DFT results

wet-etch reaction in which aqueous F⁻ breaks the Si-Si bond of silicon modeled as a Si(OH)3-SiH3 cluster, associative pathway, 6 additional explicit waters, etchant concentration 1 mol/L by PBE0-D3(BJ)/SMD//B3LYP-D4 (remark: this method missed its lab check) -> overall free-energy barrier ΔG‡ (25 °C, largest climb from the reactants or any earlier minimum) 49.1 kJ/mol, base-10 logarithm of the per-bond Eyring rate in s⁻¹ at 25 °C and an etchant concentration of 1 mol L⁻¹ 4.2
hydroxylated ZrO2(-111) in the monoclinic phase, with 4.5 bridging OH/nm², reaction hexyne → C6H10* (in which its C bonds to the surface's O; hexyne = 3-hexyne), simulation cell cross-section 1.33 nm² by rev-vdW-DF2//r2SCAN+rVV10 (remark: not checked against measurements) -> ΔE, separated reactants → adsorbed products -0.31 eV
CH3C(CH2)NCHC adspecies on the Si termination of NiSi2(111) by r2SCAN+rVV10//rev-vdW-DF2 (remark: the same calculation in rev-vdW-DF2 missed its lab check) -> ΔE_form with CH4, NH3 and H2 gases as the energy reference 6.79 eV
Si (elemental silicon), Co_Si, charge -2, spin 3/2, about Td symmetry, nucleus: Si with 1 Co at 2.31 Å and 3 Si at 2.34 to 2.35 Å, 2.31 Å from the atom with the most spin, mean of 4 alike by PBEsol on HSE06 geometries (remark: sensitive to the k-mesh; rough, as it's sensitive to the k-mesh; the isotropic part lacks core polarization) -> isotropic hyperfine constant a(²⁹Si) -5.71 MHz, A_dip(²⁹Si) (A∥ = A_iso + 2A_dip) -3.67 MHz
orthorhombic HfPtSi [Pnma, #62], r2SCAN-relaxed structure, b < a < c by hybrid DFT (HSE06) (remark: its Fermi surface is small, so slight doping could change this greatly) -> ballistic conductance per unit area across the (111) plane 0.0493 ×10¹⁵ S/m²
zinc-blende boron nitride, v_B, charge -2, spin 1/2, about C3v symmetry, nucleus: B with 4 N at 1.56 Å, 3.83 Å from the atom with the most spin, mean of 3 alike by hybrid DFT (HSE06) (remark: in a test radical the isotropic part was over 25% off the all-electron value) -> isotropic ¹¹B hyperfine coupling constant 1.79 MHz, dipolar hyperfine coupling T of ¹¹B (A∥ = a_iso + 2T) 0.84 MHz
bare a-Al2O3, reaction [C4H12NSi]* + MoCl5 → Cl* + [C4H12NSi]MoCl4* at a full inhibitor layer of (dimethylamino)trimethylsilane (bound by SiMe3(NMe2) → SiC4H12N* + CH3*; 0.9 per nm²), lateral cell area 1.11 nm², under 10 Pa of gas by transition-state theory on r2SCAN+rVV10 (remark: not checked against measurements; from a constrained structure, not a true saddle; one patch of a glass that a learned potential made; the true top may be higher; with estimated vibrations) -> log10(A / s⁻¹) for the reaction from the adsorbed state at 400 °C 13.2, log10 of the first-order rate constant for reaction of the adsorbed species, in s⁻¹, at 400 °C 0.0
Pd + Ta system (two neutral atoms in free space), lowest state found, V(r)/(Z_1Z_2e²/4πε_0r) by scalar-relativistic r2SCAN (remark: not checked against measurements) -> screening function φ(0.9 Å) 0.00713, screening function φ(1 Å) 0.00475
H-covered Ru(0001) at a coverage of 1.3 H atoms/nm², starting from the clean surface, 0.76 nm^2 surface supercell by r2SCAN+rVV10 (remark: this method missed its lab check on level shifts) -> vacuum level relative to the Fermi level 5.10 eV, work function shift with respect to the unmodified surface 0.02 eV
amorphous Si3N4 with 4.3 NH2 and 4.3 NH per nm², imidazole adsorbed, 1.16 nm² cell by ωB97M-V//r2SCAN+rVV10 (remark: not checked against measurements; one patch of a glass that a learned potential made; the slab has a lower form) -> energy change on adsorption of the intact molecule (negative if bound) -0.96 eV
clean Cu(111), surface Cu atom (bonded to H and 9 Cu, and to Al of the adsorbate; 0.1 Å above the adsorbate-free surface's top heavy atom; one of 2 alike) beside reacted AlH3(NEtMe2) (split into C4H13AlN (on Cu) and H (on Cu)), coverage 1.14 × 10¹⁴ cm⁻² by r2SCAN+rVV10 (remark: other products may be lower) -> r(Cu-H) 1.72 Å, shortest Cu–Cu bond length 2.51 Å, longest Cu-Cu bond distance 2.59 Å, copper–aluminum bond distance to the adsorbate 2.45 Å
cubic In3Mg [Pm-3m, #221] by r2SCAN + SOC + Boltzmann transport (remark: the same calculation in r2SCAN missed its lab check) -> electron mean free path at 295 K, ρλ/ρph 11.8 nm, current-weighted average mean free path of electrons at 295 K 12.3 nm
the gas-phase dissociation SiF2(OH) → SiF2 + OH by r2SCAN-D4//ωB97X-D3(BJ) (remark: not checked against measurements) -> D_0 3.63 eV
densified vitreous SiO2, one CH4 molecule, in the ring of 7 Si and 7 O forming one cell's limiting constriction, whose centre lies 1.84 Å from the nearest atom of the undistorted network, shortest contact 1.82 Å for H···O by r2SCAN on r2SCAN+rVV10 geometries (remark: not checked against measurements; the glass is a bond-switching model) -> activation energy for permeation, from the gas phase to the top of the easiest path through the glass 3.25 eV, bottleneck energy of the easiest diffusion path through the glass, relative to the most stable site 2.89 eV
gas-phase reaction Ge(OEt)4 + HF → GeF(OEt)3 + EtOH by ωB97M-V//PBE0-D3(BJ) (remark: not checked against measurements; the barrier from the reactants' complex may be much higher) -> enthalpy of activation, ΔH‡, at T = 298 K for a single step, with separated reactants as the zero of enthalpy 20.5 kJ/mol, GTS − ΣG(separated reactants) at 298 K and 1 bar, one step 63 kJ/mol, GTS − ΣG(separated reactants) at 500 K and 1 bar, one step 93 kJ/mol, GTS − ΣG(separated reactants) at 700 K and 1 bar, one step 122 kJ/mol
Ti(NH)F4* dissociation to Ti(NH)F3* + F* on the TiN(100) surface exposing both N and Ti by r2SCAN+rVV10//rev-vdW-DF2 (remark: this method puts whole depositions too far uphill) -> reaction energy with each species adsorbed separately 0.00 eV